Computed values

Task: estimate the LDA result for Al5N6Sc (space group P31m, trigonal).
Answer: electron effective mass 0.96 m_0